Calculated properties

At the RPBE level, Mg4TeSe3 (R3m) (-1% biaxial strain in the (0001) plane) shows a mean atomic volume of 29.2 Å³/atom. According to DFT-PBEsol, NaAgBr2 (P3m1) has a mean atomic volume of 24.4 Å³/atom. According to DFT (r2SCAN), orthorhombic Al$_{3}$B$_{5}$N$_{8}$ (Imm2) (at 1.5 GPa) (remark: doubtful) has a directionally averaged hole effective mass (harmonic mean) of 1.496 m₀. According to PW91, a nanosheet of Co$_{2}$AsI (cell parameters taken from Fe$_{2}$AsI) (remark: doubtful) has a work function φ of 4.40 eV. At the DFT (LDA) level, orthorhombic Cr$_{4}$OS$_{3}$Cl$_{4}$ (Pmm2) shows an enthalpy of formation of -1.15 eV/atom. At the DFT-PBEsol level, rhombohedral In$_{6}$WO$_{12}$ (R$\bar{3}$) ((0001)-plane biaxial strain: -1.5%) shows a calculated E$_{gap}$ of 2.19 eV. According to MACE-MPA-0 (machine-learned potential), rhombohedral Cd$_{2}$HfSnO$_{6}$ (R3) has an incompressibility of 132 GPa. Experiment gives unstrained SiC (21R, R3m) a = 3.08, c = 52.89 Å. Experiment gives unstrained SiC (6H, P63mc) a density of 3.22 g/cm³ (ceramic, hot pressed, 92% 6H with minor other polytypes, minimal porosity). At the DFT (LDA) level, 24R-SiC (uniaxial strain ∥ [0001]: +0.75%) shows a lattice parameter along the a axis of 3.065 Å, a length of lattice vector c of 60.63 Å, a ρ of 3.239 g/cm³, an average nearest-neighbor distance ⟨d$_{NN}$⟩ of 1.880 Å, a minimum first-shell distance around Si of 1.879 Å and a maximum distance from Si to its first-shell neighbors of 1.896 Å.